First-principles data

| Crystal | Symmetry | Method | Result |
|---|---|---|---|
| BiInSnO$_6$ | P4$_2$nm | r²SCAN | absolute value of the nuclear quadrupole coupling constant of indium 124 MHz; maximum indium nuclear quadrupole resonance (NQR) frequency 20.5 MHz; tin electric field gradient (V$_{zz}$) 5.50 ×10²¹ V/m²; quadrupole asymmetry parameter for tin 0.98 |
| CaPd6Bi2 | P-3m1 | r²SCAN | absolute value of the nuclear quadrupole coupling constant of bismuth 60.1 MHz; maximum bismuth nuclear quadrupole resonance (NQR) frequency 10.0 MHz |
| K$_2$TiF$_6$ | P$\bar{3}$m1 | r²SCAN | absolute value of the nuclear quadrupole coupling constant of titanium 7.79 MHz; maximum titanium nuclear quadrupole resonance (NQR) frequency 1.67 MHz; fluorine electric field gradient (V$_{zz}$) 4.34 ×10²¹ V/m²; quadrupole asymmetry parameter for fluorine 0.24 |
| Zr$_2$GeSb | R$\bar{3}$m | r²SCAN | absolute value of the nuclear quadrupole coupling constant of germanium 1.38 MHz; maximum germanium nuclear quadrupole resonance (NQR) frequency 0.229 MHz; antimony electric field gradient (V$_{zz}$) -2.31 ×10²¹ V/m²; quadrupole asymmetry parameter for antimony 0.00; absolute value of the nuclear quadrupole coupling constant of antimony 30.3 MHz; maximum antimony nuclear quadrupole resonance (NQR) frequency 9.10 MHz |
| C18H32MnN2O8P2 | P-1 | r²SCAN+rVV10 | absolute value of the nuclear quadrupole coupling constant of manganese 21.6 MHz; maximum manganese nuclear quadrupole resonance (NQR) frequency 6.26 MHz; phosphorus electric field gradient (V$_{zz}$) 5.06 ×10²¹ V/m²; quadrupole asymmetry parameter for phosphorus 0.28 |
| K$_2$TlSeS | P2$_1$/m | r²SCAN+rVV10 | absolute value of the nuclear quadrupole coupling constant of sulfur 18.2 MHz; maximum sulfur nuclear quadrupole resonance (NQR) frequency 9.10 MHz |
| BaPt$_2$GaSi | P4/nmm | r²SCAN | absolute value of the nuclear quadrupole coupling constant of gallium 6.11 MHz; maximum gallium nuclear quadrupole resonance (NQR) frequency 3.06 MHz; silicon electric field gradient (V$_{zz}$) -0.70 ×10²¹ V/m²; quadrupole asymmetry parameter for silicon 0.00 |
| SrLaSn$_2$ | Pmc2$_1$ | r²SCAN | absolute value of the nuclear quadrupole coupling constant of lanthanum 28.8 MHz; maximum lanthanum nuclear quadrupole resonance (NQR) frequency 6.02 MHz |
| C$_6$H$_6$IN | P3$_2$ | r²SCAN+rVV10 | absolute value of the nuclear quadrupole coupling constant of iodine 1709 MHz; maximum iodine nuclear quadrupole resonance (NQR) frequency 513 MHz |
| Tl$_3$BiSc$_2$S$_6$ | C2/m | r²SCAN | absolute value of the nuclear quadrupole coupling constant of scandium 2.56 MHz; maximum scandium nuclear quadrupole resonance (NQR) frequency 0.541 MHz |
| BaBi$_2$O$_5$ | Cmcm | r²SCAN | absolute value of the nuclear quadrupole coupling constant of bismuth 282 MHz; maximum bismuth nuclear quadrupole resonance (NQR) frequency 46.8 MHz |
| Ca2ScAlS5 | Cmc2_1, No. 36 | r²SCAN | absolute value of the nuclear quadrupole coupling constant of aluminum 5.82 MHz; maximum aluminum nuclear quadrupole resonance (NQR) frequency 1.59 MHz |
| HfTi$_2$As | Cmcm | r²SCAN | absolute value of the nuclear quadrupole coupling constant of titanium 11.0 MHz; maximum titanium nuclear quadrupole resonance (NQR) frequency 2.28 MHz; arsenic electric field gradient (V$_{zz}$) 2.40 ×10²¹ V/m²; quadrupole asymmetry parameter for arsenic 0.90; absolute value of the nuclear quadrupole coupling constant of arsenic 18.1 MHz; maximum arsenic nuclear quadrupole resonance (NQR) frequency 10.2 MHz |
| MgMoF$_5$ | C2/c | r²SCAN+U | absolute value of the nuclear quadrupole coupling constant of molybdenum 4.93 MHz; maximum molybdenum nuclear quadrupole resonance (NQR) frequency 1.42 MHz |
| FrSeO$_2$F | P2$_1$/m | r²SCAN | absolute value of the nuclear quadrupole coupling constant of oxygen 7.61 MHz; maximum oxygen nuclear quadrupole resonance (NQR) frequency 2.19 MHz; fluorine electric field gradient (V$_{zz}$) 16.4 ×10²¹ V/m²; quadrupole asymmetry parameter for fluorine 0.00 |
| LiGdYbS$_3$ | C2/m | r²SCAN | absolute value of the nuclear quadrupole coupling constant of gadolinium 41.1 MHz; maximum gadolinium nuclear quadrupole resonance (NQR) frequency 22.2 MHz |